Computed values

| Formula | System | Method | Remark | Result |
|---|---|---|---|---|
| electron-attachment-induced fragmentation of vapor-phase SiH$_3$(NC$_4$H$_8$) into SiH$_2$(NC$_4$H$_8$)⁻ and neutral H | ligand: pyrrolidino | ωB97M-V//ωB97X-D3(BJ) | not checked against measurements | thermochemical threshold energy at 0 K 2.59 eV |
| formation of the [MoO$_2$(C$_2$O$_4$)(OH)(H$_2$O)]⁻ anion by H⁺ release from aqueous [MoO$_2$(C$_2$O$_4$)(H$_2$O)$_2$] | ligand, in any protonation state: oxalate | ωB97M-V/C-PCM//B3LYP-D4 with no outer waters and a literature proton hydration energy | the same calculation in ωB97M-V/SMD missed its lab check | pKa at 25 °C -11.0 |